* GaSb (F4̄3m), interstitial zinc at the 90° Shockley partial with an antimony core, Burgers vector 1/6⟨112⟩, line along ⟨110⟩, glide plane (111), core structure: glide set, with the double-period reconstruction, one defect per 17.3 Å of line: HSE06 on r2SCAN geometries (remark: not checked against measurements; includes the potential of a charged line, which depends on the cell; an electronic state is unsure) core-site defect level (0/-2) above bulk Ev 0.18 eV
* AlN (P6₃mc), N-site H at an a-type TED, Burgers vector 1/3⟨11-20⟩, line along [0001], glide plane (1-100), core structure: 4 ring, one defect per 10.0 Å of line: DFT (r2SCAN) (remark: not checked against measurements) core-site defect level (+2/0) above bulk Ev 2.24 eV, core-site defect level (0/-1) above bulk Ev 2.44 eV, bulk defect level (+2/0) above Ev 2.60 eV, bulk defect level (0/-1) above Ev 4.14 eV, bulk defect level (-1/-2) above Ev 4.74 eV